Simulation summary

1. low-density amorphous InGaZnO4 (5.24 g/cm³), O atom (neighbours Ga at 1.80 Å (which has 4 O), Zn at 1.91 Å (2 O), In at 2.12 Å (5 O); 3.22 Å from the defect) at an O vacancy (charge 0; the missing O was bonded to 2 In, 1 Ga and 1 Zn; nearest metals Ga at 1.6 Å, Zn at 1.7 Å, In at 2.5 Å, In at 3.2 Å and Ga at 3.8 Å), broadening width 1 eV, energies corrected to reproduce the experimental peak in ZnO: LAK with a full core hole on r2SCAN geometries (remark: not checked against measurements; a learned potential made the glass) O K-edge XAS peak cross-section (1st of 3 peaks) 0.99 Mb, O K-edge XAS intensity at the top of peak 2 of 3 (as a cross section) 0.68 Mb, absolute height of the 3rd of 3 oxygen K-edge absorption peaks 0.51 Mb